orthorhombic CoMgO2 (space group Pmmm) (+2% biaxial strain parallel to (100), zero out-of-plane strain) was studied in PET-OMat-S (machine-learned potential), where its energy relative to the unstrained cell equals 8.560 meV/atom and its mean in-plane stress, positive in tension equals 6.772 GPa.

Within DFT-PBEsol, monoclinic Co4Cu2IrNi (space group P2/m) is found to have a density of states within about 0.2 eV of the Fermi level of 1.223 states/eV per atom, a spin polarisation near the Fermi level of -59.21 % and a largest spin moment on one atom of 1.716 μB.

Within PET-OMat-S (machine-learned potential), orthorhombic Hg5SSe3Te (space group Imm2) is found to have a shear modulus (Hill average) of 14.15 GPa, a Young's modulus (Hill average) of 37.97 GPa, a Poisson's ratio (Hill average) of 0.342, a longitudinal speed of sound in a polycrystal of 2.811 km/s, a transverse speed of sound in a polycrystal of 1.378 km/s and an elastic Debye temperature of 146.4 K.

Within DFT-PBEsol, Ag3Cu2CoSn2 (space group R3m) is found to have a formation energy of 0.18 eV per atom.

cubic CaCd (space group Pm-3m) (at the lattice parameters of SrCd) was studied in DFT-PBE (remark: without LO-TO splitting), where its highest zone-center phonon frequency equals 99 cm⁻¹.

Within rev-vdW-DF2, r-boron nitride is found to have a lowest optical phonon at the zone centre (negative if imaginary) of 741.0 cm⁻¹.

Within DFT-HSE06, Mg2Cd2SeTe3 (space group Amm2) is found to have a theoretical smallest direct gap of 1.942 eV.

Within DFT-PBE, trigonal C3N3NbTi5 (space group P3m1) (uniaxially strained by -3% along [1-100], zero transverse strain) is found to have a density of states within about 0.4 eV of the Fermi level of 0.320 states/eV per atom, an energy relative to the unstrained cell of 15.73 meV/atom and a uniaxial stress, positive in tension of -17.04 GPa.

Experiment gives unstrained MgTiO3 (geikielite, R-3) a band gap of 3.7 eV. Within GW (G0W0@PBEsol), MgTiO3 (space group R-3) (on the lattice of MgSnO3) is found to have a theoretical band gap of 5.46 eV.

Within PET-OMAD-S (machine-learned potential), rhombohedral N7NbTi4Zr2 (space group R-3m) is found to have a shear modulus (Hill average) of 143.9 GPa, a Young's modulus (Hill average) of 364.0 GPa, an elastic constant C11 of 434.9 GPa, an elastic constant C12 of 136.4 GPa, an elastic constant C13 of 196.8 GPa and an elastic constant C33 of 389.9 GPa.

Experiment gives CuI (F-43m) a band gap of 3.0 eV (approximate). zinc blende copper monoiodide was studied in B3LYP, where its theoretical smallest direct gap equals 3.075 eV.

Within DFT (LDA), Hf2PtNiSi4 (space group Pm) is found to have a density of 9.788 g/cm³, a mean distance to the nearest neighbour of 2.408 Å, a lattice constant a of 5.434 Å, a lattice constant b of 3.653 Å, a lattice constant c of 6.179 Å and a β of the conventional cell of 90.15 °.

trigonal tin(IV) oxide (space group P3221) was studied in DFT (LDA) (remark: doubtful: it includes the strain energy of another functional's geometry), where its energy relative to the C2221 structure equals -132.0 meV/atom.

Within DFT-PBE, rhombohedral GaN2Sc (space group R-3m) is found to have a mean electronic relative permittivity of 8.857.

Within optB88-vdW, monoclinic GePt4Si3 (space group P21) is found to have a volume of 16.2 Å³ per atom.

rhombohedral AlAs4B2In (space group R3m) was studied in vdW-DF-cx, where its density of states within about 0.2 eV of the Fermi level equals 0.073 states/eV per atom.